2H-tungsten diselenide, chromium in an interstitial position | DFT-HSE06 | Cr–Se nearest-neighbour bond length for charge +2 2.54 Å | Cr–Se nearest-neighbour bond length for charge +1 2.59 Å